Calculated properties

| Crystal | Case | Method | Remark | Result |
|---|---|---|---|---|
| SiO2/Si(001) (model 4) | Si atom (bonded to 1 O at 1.67 Å and 3 Si at 2.31 to 2.40 Å; 2.0 Å into the Si from the interface) in a stack | HSE | one small model of the interface | ground-state IAO charge of Si 0.57 e |
| amorphous indium gallium zinc oxide with an atomic ratio of In:Ga:Zn = 1:3:6 | Zn atom (neighbours O at 1.89, 1.95, 1.97 and 1.99 Å; nearest metal In at 2.88 Å; 6.0 Å from the defect) at an O vacancy holding one H (charge 0; as H on metal; the missing O was bonded to 1 Ga and 3 Zn; nearest metals Zn at 1.5 Å, Ga at 2.1 Å, Zn at 2.6 Å, Zn at 3.1 Å and Ga at 3.2 Å) | HSE06 on r2SCAN geometries | a learned potential made the glass; this form is never the stable one in HSE06 | integrated s spin density within the atom's PAW sphere 0.002 electrons; p spin population ρ_p inside the atom's PAW sphere 0.003 electrons; d spin density integrated over the atom's PAW sphere 0.001 electrons |
| 4H-silicon carbide | C vacancy defect complexed with an As dopant on a Si site, 4H polytype, charge +1, on the C site with 4 Si at 1.88 to 1.90 Å and the Si site with 4 C at 1.89 to 1.90 Å, atom: As with 3 C at 1.97 Å, part of the defect | HSE06 ΔSCF on r2SCAN geometries | such values missed their lab check | As 3d BE shift referenced to the arsenic-on-silicon defect with charge +1 -1.51 eV |
| the aqueous reaction H2O2 + Si(OH)2(SiH3)2 → Si(OH)2(OOH)(SiH3) + SiH4 | undissociated molecules at 1 mol/L in pure water, no explicit solvent | ωB97M-V/C-PCM//B3LYP-D4 | checked against only a few measurements | ΔG at 25 °C -109.2 kJ mol⁻¹ |
| bond-breaking step that turns adsorbed CoH(PF3)4 into adsorbed Co(PF3)4 plus hydrogen adatom on Co/Si-terminated CoSi(100) | - | harmonic transition-state theory on RPBE//rev-vdW-DF2 | no saddle was found on the path | log₁₀(k_−1/s⁻¹), reverse step, per site with θ = 1 for each reacting adsorbate, T = 300 °C 11.6; log₁₀ of the surface reaction probability per collision from the gas phase at 300 °C -12.0 |
| gas-phase reaction Si(CH3)2(N(CH3)2)2 + C6H5OH → Si(CH3)2(OC6H5)(N(CH3)2) + HN(CH3)2 | second reactant: a molecular model of a phenolic hydroxyl; surface modeled: an oxidised carbon mask, or a resist | ωB97X-D3(BJ) | - | S(TS) − S(separated reactants) at 298 K and 1 bar on the singlet spin surface -206.3 J/(mol K); zero-point energy correction to the activation enthalpy from separated reactants (singlet pathway) 10.2 kJ mol⁻¹ |
| zinc-blende SiC (3C, F-43m) with 6.25% Ga substitution on the Si sublattice (3.0×10²¹ dopants/cm³) | periodic array of neutral dopants, at the undoped r2SCAN lattice | r²SCAN | the same calculation in HSE06 missed its lab check | effect of spin-orbit interaction on the optical effective mass m*_opt (pure host, rigid bands, equal hole count) 0.0 % |
| Ag + Ir system (two neutral atoms in free space) | lowest electronic state found, relative to the separate atoms | scalar-relativistic ωB97M-V | not checked against measurements; lacks spin-orbit coupling, which matters here | V(r = 1.8 Å) 6.810 eV; V(r = 2 Å) 1.450 eV; V(r = 2.2 Å) -0.836 eV; V(r = 2.4 Å) -1.649 eV |
| c-indium(III) oxide | S dopant on an O site, net spin 1 μB at charge +1 and 0 μB at charge 0 | DD-r2SCAN + one-dimensional multiphonon theory with HSE06 coupling | one charge is never the lowest (negative U); other routes probably dominate; such values missed their lab check badly, and real capture can be far faster | direct multiphonon-emission cross section for conduction-band electron capture at 300 K, q = +1 1.8e-15 cm² |
| free-standing (011) slab of polar orthorhombic (Pca21) HfO2 with 8 cation layers | polar axis c, with 3 × (O replaced by NH) on each face per 37 Å² cell | one-shot HSE06 on r2SCAN+rVV10 orbitals and geometries | not checked against measurements; sensitive to the arrangement of H; the k-mesh can miss a band edge | ionization potential E_vac − E_VBM at the positively polarized surface 4.46 eV; ionization energy (IE) at the face with negative polarization charge 5.78 eV; χ (P⁺ surface) 0.83 eV; electron affinity of the negative polar surface 2.14 eV; calculated energy gap (counting any surface states) 3.63 eV |
| gas-phase reaction Al(EtCp)Cl2 → Al(cyclo[C(CH2)CHCHCHCH])Cl2 + CH3 | - | a collision-limit estimate on ωB97M-V//PBE0-D3(BJ) with Lindemann falloff | not checked against measurements | log10 of the upper-bound first-order rate constant (s⁻¹) at 300 °C under 100 Pa of N2 -12.0 |
| α-quartz SiO2(0001) with 9.7 geminal silanols per nm² | ordered monolayer of the aminosilane C15H35NSi (O-H* + R-SiMe2(NMe2) → O-SiMe2R* + HNMe2, R = undecyl), 2.44 molecules per nm², 2 per cell | r2SCAN+rVV10 on rev-vdW-DF2 geometries | this kind of calculation missed its lab check; such changes were mostly too negative | vacuum level shift ΔE_vac on coating, excluding band bending -0.65 eV |